Simulation summary

When orthorhombic Sc3HfCo4 in Pmmm (treated as non-magnetic) is calculated with DFT-r2SCAN, the DOS near E_F (about ±0.4 eV) is 0.661 states/eV per atom.

We ran SevenNet-0 (machine-learned potential) on cubic Hf4BO3 in Pm-3m and found that its V/N is 13 Å^3/atom.

We ran rev-vdW-DF2 on rhombohedral ordered InSe0.5S0.5 in R3m and found that its orientationally averaged effective hole mass (harmonic average) is 0.136 mₑ, its Voigt–Reuss–Hill shear modulus is 14.69 GPa, its modulus of elasticity (Hill average) is 37.34 GPa, its elastic stiffness constant C11 is 66.95 GPa and its elastic stiffness constant C12 is 21.84 GPa.

We ran HISS+SOC on Nb6NiPt in Pm-3 and found that its DOS near E_F (about ±0.2 eV) is 0.692 states/eV per atom.